{"formula": "IrPt", "sg": "I41/amd, no. 141", "xc": "HSE06", "ΔEf [eV atom⁻¹]": 0.07}
{"formula": "TaPtSi", "sg": "Pnma, no. 62", "xc": "HSE06", "electronic DOS in a window of about ±0.4 eV centered on the Fermi energy [states/eV per atom]": 0.385}
{"formula": "Ti2N2O", "sg": "Cmc21, no. 36", "xc": "PBEsol", "ε(0)": 11.7}
{"formula": "BaAu2SiS3Se", "sg": "P1, no. 1", "case": "P1 order with 40% unlike pairs", "xc": "PET-OMat-S (machine-learned potential)", "E_rel (reference: P1 ordering, 50% unlike pairs) [meV per atom]": -1.348}
{"formula": "C12H10Cl2ZnN2O4", "sg": "P-1, no. 2", "xc": "r2SCAN+D3(BJ)", "calculated Eg [eV]": 2.61}
{"formula": "Ca3TaO6", "sg": "C2/m, no. 12", "xc": "MACE-MPA-0 (machine-learned potential)", "remark": "without LO-TO splitting", "maximum zone-center phonon frequency (no LO-TO splitting) [cm^-1]": 676}
{"formula": "ordered RuAsTe0.5Se0.5", "sg": "P-1, no. 2", "xc": "PET-OMat-S (machine-learned potential)", "ΔEf [eV atom⁻¹]": -0.40}
{"formula": "Cu4InSn2Sb", "sg": "I4/mmm", "xc": "r2SCAN", "electronic DOS in a window of about ±0.2 eV centered on the Fermi energy [states/eV per atom]": 0.431}
{"formula": "Cd3SnSi2O8", "sg": "C2/m", "case": "on the lattice of Mg3SnSi2O8", "xc": "r2SCAN", "absorption edge at α = 10 μm⁻¹ [eV]": 2.124, "reflectance at 589 nm [%]": 20.35, "refractive index at a wavelength of 589 nm": 2.562, "absorption index k at 589 nm": 0.421, "refractive index at a wavelength of 193 nm": 2.011, "absorption index k at 193 nm": 0.511}
{"formula": "MgLa2CoAg", "sg": "P4/mmm, no. 123", "xc": "AM05", "ΔEf [eV atom⁻¹]": -0.01}
{"formula": "KNbS3", "sg": "Amm2, no. 38", "case": "-2.4% uniaxial strain along [001]", "xc": "PBEsol", "remark": "doubtful: the k-mesh, or the interpolation on it, may be too coarse", "elastic strain energy [meV per atom]": 1.709}
{"formula": "K4InBrCl4", "sg": "Cm, no. 8", "case": "+2.4% biaxial strain in the (001) plane, other dimensions held", "xc": "r2SCAN", "⟨dNN⟩ [Å]": 3.174, "smallest first-neighbour distance of indium [Å]": 3.200, "d_max from In to its first coordination shell [Å]": 3.322}
{"formula": "1T-PtSe2", "xc": "r2SCAN+D3(BJ)", "a [Å]": 3.733, "c lattice constant [Å]": 5.203, "mass per unit volume [g/cm3]": 9.336, "⟨dNN⟩ [Å]": 2.514, "smallest first-neighbour distance of selenium [Å]": 2.514, "d_max from Se to its first coordination shell [Å]": 2.514, "experimental value": "a = 3.72, c = 5.06 Å (CdI2 type (C6)), density = 9.53 g/cm³"}
{"formula": "In3Ga5P6As2", "sg": "R3m", "xc": "GFN1-xTB (tight binding)", "average volume per atom [Å^3/atom]": 23.8}
{"formula": "LaRh2O6", "sg": "P-31m, no. 162", "case": "+2.4% biaxial strain in the (10-10) plane, other dimensions held", "xc": "HSE06", "magnetic moment per atom [μB per atom]": 0.33}
{"formula": "NiWSe4", "sg": "P2/c, no. 13", "case": "+1.5% uniaxial strain along [100]", "xc": "HISS", "calculated Eg [eV]": 0.00}
{"formula": "V2CrIr9", "sg": "P4/mmm, no. 123", "xc": "vdW-DF-cx", "magnetic moment per atom [μB per atom]": 0.12}
{"formula": "ZrHfSnS6", "sg": "P3m1, no. 156", "xc": "rev-vdW-DF2", "remark": "without LO-TO splitting", "maximum zone-center phonon frequency (no LO-TO splitting) [cm^-1]": 350}
{"formula": "RuAuP", "sg": "F-43m, no. 216", "xc": "PET-OMat-S (machine-learned potential)", "average volume per atom [Å^3/atom]": 15.7}
{"formula": "PdNiF6", "sg": "R-3, no. 148", "case": "spins up-up-down-down", "xc": "LDA+U", "largest on-site spin moment [μ_B]": 1.735, "relative energy E_rel (ferromagnetic start = 0) [meV per Ni atom]": 0.540}
{"formula": "SrPtO3", "sg": "P6322, no. 182", "case": "on the lattice of CaPtO3", "xc": "TASK", "remark": "doubtful", "me* [mₑ]": 2.01}
{"formula": "Mo2NiPt", "sg": "Pmm2", "case": "at 4 GPa", "xc": "TM", "electronic DOS in a window of about ±0.2 eV centered on the Fermi energy [states/eV per atom]": 0.792, "mean Fermi speed [10⁵ m/s]": 3.359}
{"formula": "ordered Ta3W0.5Mo0.5", "sg": "I4/mmm, no. 139", "xc": "PET-OMAD-S (machine-learned potential)", "remark": "without LO-TO splitting", "maximum zone-center phonon frequency (no LO-TO splitting) [cm^-1]": 209}
{"formula": "CsCl-type PdAl", "case": "+0.8% biaxial strain in the (001) plane", "xc": "optB88-vdW", "remark": "doubtful: the k-mesh, or the interpolation on it, may be too coarse", "elastic strain energy [meV per atom]": 0.168, "mean in-plane normal stress in the tension-positive convention [GPa]": 0.600}
{"formula": "ordered AlAs0.75Sb0.25", "sg": "R3m, no. 160", "case": "+1% uniaxial strain along [0001]", "xc": "LAK", "calculated Eg [eV]": 1.21}
{"formula": "BeCu2GeS4", "sg": "I-4", "xc": "PBEsol", "average volume per atom [Å^3/atom]": 17.0}
{"formula": "MnIn12", "sg": "Im-3, no. 204", "xc": "LDA", "electronic DOS in a window of about ±0.4 eV centered on the Fermi energy [states/eV per atom]": 0.536, "spin polarization near the Fermi level [%]": -19.60, "largest on-site spin moment [μ_B]": 3.469}
{"formula": "Fe2RuAl3", "sg": "P4/mmm, no. 123", "xc": "PBEsol+SOC", "magnetic moment per atom [μB per atom]": 0.47}
{"formula": "CdZn5S6", "sg": "R3", "xc": "r2SCAN", "harmonic mean of the directional hole effective masses [mₑ]": 0.479}
{"formula": "Li2SOH2", "sg": "P1", "case": "P1 order with 58% unlike pairs", "xc": "r2SCAN", "harmonic mean of the directional hole effective masses [mₑ]": 1.115, "E − E(Pmn21 ordering) [meV per atom]": 24.17}
{"formula": "C7H7ClO4", "sg": "P-1, no. 2", "xc": "DSH", "calculated minimum direct band gap [eV]": 5.791}
{"formula": "V2Nb2CN", "sg": "P3m1, no. 156", "xc": "MACE-MPA-0 (machine-learned potential)", "remark": "without LO-TO splitting", "maximum zone-center phonon frequency (no LO-TO splitting) [cm^-1]": 557}